crystal  symmetry  case  functional  remark  result  experimental value
tetragonal Au3Cu  P4/mmm  indium at the gold position (site 1 of 2), 1-in-24 doping, with +1.5% equibiaxial strain parallel to (001)  PBE  doubtful  lattice constant c 4.025 angstrom  -
tetragonal CdIn2O4  I4_1/amd  aluminum at the indium position, 1 out of 8  PET-OMAD-S (machine-learned potential)  -  substitution energy -3.2 eV  -
monoclinic SiO2  C2  neutral silicon-site vacancy (site 2 of 3), 24-atom supercell  r2SCAN  -  net spin magnetization integrated over the cell 4 μ_B; largest atomic spin magnetic moment 0.541 μ_B  -
In3GaSe3S  Cm  -  LDA  -  hole effective mass mh* harmonically averaged over directions 0.175 m_e  -
monoclinic PtNiAl3  Cm  neutral platinum-site vacancy, referenced to the elemental phases, 30 atoms per supercell, biaxial ε∥ = -0.5% in (11-20)  r2SCAN+rVV10  -  energy of formation 3.4 eV  -
hexagonal NiCu(11-20) surface  P-6m2  6.2 Å slab  PBEsol  -  magnetic moment 0.2 μB/atom  -
corundum-type In2O3  R-3c  (0001) surface, 4.9 Å film  PBE0@PBE  -  computed minimum direct energy gap 3.396 eV  bulk In2O3 (cubic, Ia-3): band gap = 2.8 eV (direct)
orthorhombic ScVTe10  Amm2  -  PBE+D3(BJ)  -  a 13.30 angstrom; unit cell dimension b 3.863 angstrom; lattice constant c 14.35 angstrom; mass per unit volume 6.179 g/cm³; average nearest-neighbor distance 2.825 angstrom; average interlayer distance d 7.176 angstrom  -